Calculated properties

## CaMnAsH in P4/nmm
PBEsol+DMFT results
largest lasting moment of a d shell in the paramagnet: 3.668 μB
largest instantaneous moment of a d shell: 3.805 μB

## Cd3 Hg1 S2 Te2 (11-20) surface in P3m1, d_slab = 8.7 Å
hybrid DFT (HSE06) results
calculated smallest direct gap: 2.066 eV

## scheelite-type BaWO4 in I41/a, Bi substituting for Ba, 1 in 4
HISS results
calculated widest gap near the Fermi level: 4.280 eV
calculated gap between filled and empty levels: 1.519 eV
net spin moment of the cell: 1 μB
largest spin moment on one atom: 0.258 μB

## C1 Sn1 Y2 (11-20) surface in R-3m, d_slab = 7.2 Å
DFT (r2SCAN) results
mean distance to the nearest neighbour: 2.514 Å
distance between the film's outermost nuclei: 5.308 Å
shortest distance between two atoms: 2.279 Å

## Co3PdNi2 in P4/mmm
PBEsol+DMFT results
largest lasting moment of a d shell in the paramagnet: 1.389 μB
largest instantaneous moment of a d shell: 1.791 μB
mass enhancement of the quasiparticles: 3.314

## Cd5HgTe6 in C2, (100) surface, 13.8 Å film
Stillinger-Weber (force field) results
surface energy: 0.6 J/m²

## Al1 Ga2 Ru3, slab model of the (010) surface, film thickness ~13 Å, {110}-oriented with respect to the parent cubic axes, Si in place of the outermost Ga
HISS results
density of states within about 0.2 eV of the Fermi level: 0.298 states/eV per atom

## Ag6 Hf3 Ti1 Zr2 in Cmm2
DFT-LDA results
volume: 18 Å³ per atom

## Ba1 Ir1 in P63/mmc
optB88-vdW results
density of states within about 0.4 eV of the Fermi level: 1.127 states/eV per atom

## C3 Ge4 Si5 in P3m1, neutral missing silicon atom (v_Si) (site 4 of 5), 48-atom supercell
DFT (r2SCAN) results
density of states within about 0.4 eV of the Fermi level: 0.126 states/eV per atom

## C2 Ge1 In1 Ti4 (11-20) surface in P-6m2, d_slab = 4.6 Å
HISS results
work function: 3.6 eV

## Al2 Ba1 O9 Sr2 Ti1 in P-3m1
MACE-MPA-0 (machine-learned potential) results
volume: 12 Å³ per atom